First-principles data

reaction of adsorbed N(CH3)2 with adsorbed HCOOH to form adsorbed HN(CH3)2 and HCOO on Mo(110) | rev-vdW-DF2 | O–H distance in the transition state, breaking bond 0.99 Å | N-H bond length in the transition state (forming bond) 2.30 Å | ν‡ (magnitude of the imaginary frequency, fixed slab) 122 cm^-1 | net atomic Bader charges summed over the adsorbate in the transition state -1.33 e | change in forward activation energy on including zero-point energy -0.05 eV
reaction H2O* + O* → 2 OH* on Ru(0001) precovered with 11.8 O per nm², surface cell area 1.02 nm² | rev-vdW-DF2 | O–H distance in the transition state, breaking bond 1.21 Å | H-O bond length in the transition state (forming bond) 1.22 Å | ν‡ (magnitude of the imaginary frequency, fixed slab) 803 cm^-1 | net atomic Bader charges summed over the adsorbate in the transition state -0.76 e | change in forward activation energy on including zero-point energy -0.12 eV